the reaction MoCp(CO)2(NO)(g) + 17/18 O3(g) → Mo(s) + 5/6 CpH(g) + 2 CO2(g) + 5/6 CO(g) + NO(g) was studied in RPBE//rev-vdW-DF2 (remark: this method missed its lab check, putting depositions too far uphill), where its reaction energy (electronic) equals -4.76 eV, its reaction Gibbs energy at 200 °C with all gaseous species at partial pressures of 1 bar equals -6.63 eV, its reaction Gibbs energy at 300 °C with all gaseous species at partial pressures of 1 bar equals -7.00 eV and its reaction Gibbs energy at 400 °C with all gaseous species at partial pressures of 1 bar equals -7.37 eV.
the reaction Ru(acac)2(CO)2(g) + 6 Zn(C2H5)2(g) → Ru(s) + 6 Zn(g) + 15 C2H4(g) + 6 CO(g) + 7 H2(g) (acac: acetylacetonate) was studied in RPBE//rev-vdW-DF2 (remark: this method missed its lab check, putting depositions too far uphill), where its reaction energy (electronic) equals 17.98 eV, its reaction Gibbs energy at 200 °C with all gaseous species at partial pressures of 1 bar equals -1.89 eV, its reaction Gibbs energy at 300 °C with all gaseous species at partial pressures of 1 bar equals -5.49 eV and its reaction Gibbs energy at 400 °C with all gaseous species at partial pressures of 1 bar equals -9.08 eV.
the reaction Rh(C2H4)2Cp(g) + 5/2 CH3OH(g) → Rh(s) + 2 C2H4(g) + 5/2 HCHO(g) + 5/2 C2H2(g) + 5/2 H2(g) was studied in rev-vdW-DF2 (remark: this method missed its lab check, putting depositions too far uphill), where its reaction energy (electronic) equals 8.48 eV, its reaction Gibbs energy at 200 °C with all gaseous species at partial pressures of 1 bar equals 3.29 eV, its reaction Gibbs energy at 300 °C with all gaseous species at partial pressures of 1 bar equals 2.41 eV and its reaction Gibbs energy at 400 °C with all gaseous species at partial pressures of 1 bar equals 1.53 eV.
the reaction IrCl(CO)3(g) + 1/2 [AlI3]2(g) → Ir(s) + AlClI2(g) + 3 CO(g) + 1/2 I2(g) was studied in rev-vdW-DF2 (remark: this method missed its lab check, putting depositions too far uphill), where its reaction energy (electronic) equals 2.36 eV, its reaction Gibbs energy at 200 °C with all gaseous species at partial pressures of 1 bar equals 0.14 eV, its reaction Gibbs energy at 300 °C with all gaseous species at partial pressures of 1 bar equals -0.28 eV and its reaction Gibbs energy at 400 °C with all gaseous species at partial pressures of 1 bar equals -0.69 eV.